Computed values

PET-OMat-S (machine-learned potential) gives TaNbMo2C2 (P3m1) (remark: without LO-TO splitting) a highest zone-center phonon frequency of 633 cm⁻¹.

rSCAN gives monoclinic ordered In0.75Al0.25As (#8) a theoretical band gap of 0.65 eV.

PET-OMAD-S (machine-learned potential) predicts that ZnSnO3 (R3c) (+2% biaxial strain in the (0001) plane) has a volume of 11.5 Å³ per atom.

DFT (PBEsol) gives orthorhombic ordered Cd0.25Hg0.75Se0.25Te0.75 (#25) a volume of 33.0 Å³ per atom.

PBE0@PBE gives trigonal ordered In0.25Ga0.75Te0.25Se0.75 (#156) (-0.8% biaxial strain in the (0001) plane) a theoretical smallest direct gap of 1.840 eV.

vdW-DF gives monoclinic ordered AlP0.5As0.5 (#8) (remark: doubtful) a mean electron effective mass of 0.34 electron masses.

r2SCAN meta-GGA gives an atomically thin sheet of SnSe (+1% biaxial strain in its plane) (remark: doubtful: it relaxed to a cell whose proportions differ from the given one's by over 8%) a theoretical band gap of 1.66 eV.

MACE-MPA-0 (machine-learned potential) predicts that Na3H6TaO7 (R3) has a lowest optical phonon at the zone centre (negative if imaginary) of 116.6 cm⁻¹.